| Compound | Symmetry | Functional | Remark | Formation energy [eV atom⁻¹] |
|---|---|---|---|---|
| Ta2Nb2S7Se | P3m1 | DFT-r2SCAN | doubtful: it includes the strain energy of another functional's geometry | -1.16 |